According to HSE06, the Mn–Ca complex (MnGa–CaGa) in wurtzite gallium mononitride (charge 0, spin 3/2, about Cs symmetry, nucleus: Ga with 4 N at 1.94 to 2.03 Å, 3.15 Å from the atom with the most spin) (remark: the isotropic part lacks core polarization) has a ⁶⁹Ga A-tensor eigenvalue of least magnitude of 15.4 MHz, an intermediate-magnitude principal value of the ⁶⁹Ga hyperfine tensor of 15.4 MHz and a largest-magnitude principal value of the ⁶⁹Ga hyperfine tensor of 18.2 MHz.